| compound | system | theory | remark | result |
|---|---|---|---|---|
| O2 adsorbate on the unpassivated Ta-terminated θ-TaN(0001) surface | coverage 1.12 per nm², reacted: split into 2 × O (on Ta), 1 O-O bond opened | r²SCAN+rVV10 | the surface is metastable, as it has a lower form | nonlocal dispersion term of the adsorption energy -0.21 eV |
| atomic Cl adsorbed on β-Si3N4(0001) with 6.0 OH and 6.0 NH per nm² | coverage 0.67 per nm² | r²SCAN+rVV10 | a self-trapped state could be lower; the gap nearly closes, so it's sensitive to the cell and method; the surface is metastable, as it has a lower form | nonlocal dispersion term of the adsorption energy -0.13 eV; zero-point energy change on adsorption 0.03 eV; highest harmonic wavenumber of the adsorbate 150 cm-1 |
| W(110) with adsorbed SiI4 and no other surface species or termination layer | coverage 0.88 per nm², reacted: split into Si (on W) and 4 × I (on W), 4 I-Si bonds opened | r²SCAN+rVV10 | - | nonlocal dispersion term of the adsorption energy -1.25 eV |
| Co(0001) with adsorbed ClF3 and no other surface species or termination layer | coverage 1.19 per nm², reacted: split into Cl (on Co) and 3 × F (on Co), 3 Cl-F bonds opened | r²SCAN+rVV10 | - | nonlocal dispersion term of the adsorption energy -0.40 eV |